Computed values

amorphous HfO2 with 6.7 OH per nm², reaction [C3H7O]* + HfCp(NMe2)3 → NMe2* + [C3H7O]Hf(C5H5)(NMe2)2 (HfCp(NMe2)3 = (cyclopentadienyl)tris(dimethylamido)hafnium) at a full inhibitor layer of isopropanol (bound by iPrOH + OH* → C3H7O* + H2O; 5.0 per nm²), less one molecule per cell,, 1.19 nm² cell, gas at 10 Pa by transition-state theory on rev-vdW-DF2//r2SCAN+rVV10 (remark: not checked against measurements; from a constrained structure, not a true saddle; one patch of a glass that a learned potential made; the final products' energy is unknown; with estimated vibrations) => log10 of the site-normalised net rate (s⁻¹) at 150 °C, parallel reactions not considered -52.8, log10 of the site-normalised net rate (s⁻¹) at 250 °C, parallel reactions not considered -44.1, log10 of the site-normalised net rate (s⁻¹) at 350 °C, parallel reactions not considered -38.1
amorphous In-Ga-O with In:Ga = 1:1, O atom (bonded to 3 In; 3.05 Å from the defect) at an O vacancy holding two H (charge +2; as one H on metal and a hydroxyl; the missing O was bonded to 1 In and 2 Ga; nearest metals Ga at 1.8 Å, Ga at 1.9 Å, In at 2.4 Å, Ga at 3.4 Å and In at 3.8 Å) by LAK on r2SCAN geometries (remark: such values missed their lab check; a learned potential made the glass; the sign means little, as η is near 1) => electric quadrupole coupling constant C_Q of the O-17 nucleus 3.24 MHz
tetragonal P4mm KNbO3(001) ferroelectric capacitor with Pd(001) electrodes under short-circuit boundary conditions, 16 cation planes thick, ending in NbO2 below and KO above, fcc Pd strained to fit the film, abrupt single-domain model, polarized toward the top interface, planes counted from the interface that the polarization points away from by r2SCAN+rVV10 (remark: not checked against measurements) => out-of-plane polar displacement of cations relative to anions in cation layer 7 0.18 Å, out-of-plane polar displacement of cations relative to anions in cation layer 8 0.13 Å, out-of-plane polar displacement of cations relative to anions in cation layer 9 0.18 Å, out-of-plane polar displacement of cations relative to anions in cation layer 10 0.13 Å, out-of-plane polar displacement of cations relative to anions in cation layer 11 0.18 Å, out-of-plane polar displacement of cations relative to anions in cation layer 12 0.13 Å
the gas-phase dissociation MoHF⁻ → MoF⁻ + H by ωB97M-V//ωB97X-D3(BJ) (remark: not checked against measurements; a ground state's spin is unsure) => energy of dissociation at 0 K 2.93 eV